Interstitial W in cubic gallium(III) arsenide (charge state +2, S = 1, approximately C_3v symmetry) was studied in r²SCAN on HSE06 geometries, where its spin population summed over all As atoms equals 0.48 electrons, its spin population summed over all Ga atoms equals 0.14 electrons and its spin population summed over all W atoms equals 1.38 electrons.